DFT results

Formula & Space group & experimental value & Theory & Density [g/cm³] & ΔE vs. competing phases [meV per atom] & Energy of cohesion [eV per atom] \\
\hline
HgCr2O4 & Fd-3m & density 7540 kg/m³ (cubic F) & DFT (PBE) & 7.29 & 164 & 4.45 \\
TiP2Se3S3 & P-3 & - & DFT (r2SCAN) & 3.14 & 16 & 3.70 \\